DFT results

the reaction Ru(Me-amd)2(CO)2* → Ru(Me-amd)2(CO)* + CO* on Ru(0001) precovered with 10.1 H per nm², 1.59 nm² cell, Me-amd: N,N'-dimethylacetamidinate; RPBE//rev-vdW-DF2 (remark: the search may have missed a lower arrangement of the layer; the clean surface was searched harder than the layer); ΔE_TS relative to the clean surface (gas-phase reference for both): 1.32 eV
the reaction H2O* → OH* + H* on Ir(111) precovered with 3.1 acac per nm², 1.61 nm² cell, acac: acetylacetonate; rev-vdW-DF2 (remark: this method missed its lab check on clean surfaces' barriers; the layer has a lower arrangement that the search missed; the barrier may be too high, as the path starts above the reactants' lowest state; counts from the reactant's rearranged layer; the top may be too high, as its layer is in a higher form than the reactant's; the search may have missed a lower arrangement of the layer; the clean surface's cell may differ in width); ΔE_TS relative to the clean surface (gas-phase reference for both): -0.22 eV
elementary step SiH3Cl* → SiH3* + Cl* on the Si termination of Mo3Si(110) at 17.0 nm⁻² O precoverage, 1.35 nm² surface supercell; RPBE//rev-vdW-DF2 (remark: the layer has a lower arrangement that the search missed; the barrier may be too high, as the path starts above the reactants' lowest state; the surface itself rearranges; counts from the reactant's rearranged layer; the top may be too high, as its layer is in a higher form than the reactant's; the search may have missed a lower arrangement of the layer; may include a further rebuilding of the surface; it binds differently on the clean surface); ΔE_TS relative to the clean surface (gas-phase reference for both): 4.12 eV
reaction Rh(CH2CHCH2)(CO)2* → Rh(CH2CHCH2)(CO)* + CO* on Si-terminated MnP-type RhSi(011) (axes b < a < c) precovered with 7.6 Cl per nm², 1.58 nm² surface supercell; RPBE//rev-vdW-DF2 (remark: the layer rearranges into a higher form than its reference, and a lower one may exist; the clean surface's value is doubtful; the top lies below the separated reactants or products); ΔE_TS relative to the clean surface (gas-phase reference for both): 2.59 eV
reaction of adsorbed Si2H6 with adsorbed chlorine to form adsorbed SiH3SiH2 and adsorbed HCl on Ni/Si-terminated NiSi(111) carrying 6.9 preadsorbed Cl atoms per nm², 1.16 nm² surface supercell; optB88-vdW//rev-vdW-DF2 (remark: the same calculation in rev-vdW-DF2 missed its lab check on clean surfaces' barriers; the surface itself rearranges; it binds differently on the clean surface); ΔE_TS relative to the clean surface (gas-phase reference for both): 0.90 eV
adsorbed SiH4 → adsorbed SiH3 + adsorbed H on Co/Si-terminated CoSi(100) bearing 0.6 iPr-dad ligands per nm², 1.56 nm² cell, iPr-dad: 1,4-diisopropyl-1,4-diazabutadiene; r2SCAN+rVV10//rev-vdW-DF2 (remark: the same calculation in rev-vdW-DF2 missed its lab check on clean surfaces' barriers; the saddle has no imaginary mode on a rigid slab; the energy of spin polarization is rev-vdW-DF2's; the saddle is mainly another motion than the bond's breaking; the slab's lower magnetic state isn't used; the clean surface's value is doubtful; the clean surface's cell may differ in width); ΔE_TS relative to the clean surface (gas-phase reference for both): -0.14 eV
breakdown of Mo(PF3)6* into Mo(PF3)5* and PF3* on an Mo(110) surface carrying a preadsorbed I layer of 3.4 atoms per nm², 1.75 nm² surface supercell; RPBE//rev-vdW-DF2 (remark: the barrier may be too high, as the path starts above the reactants' lowest state; only an estimate, as no saddle converged; it binds differently on the clean surface; the clean surface's cell may differ in width; the clean surface's value is doubtful); ΔE_TS relative to the clean surface (gas-phase reference for both): -0.50 eV
reaction HCl* → Cl* + H* on Ru/Si-terminated CsCl-type RuSi(110) precovered with 8.2 Cl per nm², 0.97 nm² surface supercell; r2SCAN+rVV10//rev-vdW-DF2 (remark: the same calculation in rev-vdW-DF2 missed its lab check on clean surfaces' barriers; the layer has a lower arrangement that the search missed; the surface itself rearranges; the layer rearranges into a higher form than its reference, and a lower one may exist; the search may have missed a lower arrangement of the layer; it binds differently on the clean surface); ΔE_TS relative to the clean surface (gas-phase reference for both): 0.65 eV